First-principles data

| Formula | System | Theory | Remark | Bader charge on Zr [e] | Overall QTAIM (Bader) charge of the ligands [e] | Outward shift of the Zr atom [Å] | Minimum Zr-surface bond length [Å] | Number of remaining Zr–surface bonds |
|---|---|---|---|---|---|---|---|---|
| β-ZrF4(100) with one added ZrF4 unit | added Zr atom (originally bonded to 6 F) carrying 3 NH2 (the surface has 3 F fewer), 1.54 nm² cell | r2SCAN+rVV10 | a state may be metastable | 2.70 | -1.62 | 0.20 | 2.13 | 2 |